According to r2SCAN+U+rVV10, TlBaCu2Cl6 (space group C2/c) has a states at the Fermi level per eV per atom of its element (Tl 6s) of 0.006, a states at the Fermi level per eV per atom of its element (Tl 6p) of 0.005, a states at the Fermi level per eV per atom of its element (Ba 5d) of 0.005, a states at the Fermi level per eV per atom of its element (Cu 3d) of 0.30 and a states at the Fermi level per eV per atom of its element (Cl 3p) of 0.070.
According to r2SCAN meta-GGA, Ba4InGe3 (space group Pmm2) has a states at the Fermi level per eV per atom of its element (Ba 5d) of 0.35, a states at the Fermi level per eV per atom of its element (In 5s) of 0.014, a states at the Fermi level per eV per atom of its element (In 5p) of 0.79, a states at the Fermi level per eV per atom of its element (Ge 4s) of 0.014 and a states at the Fermi level per eV per atom of its element (Ge 4p) of 0.13.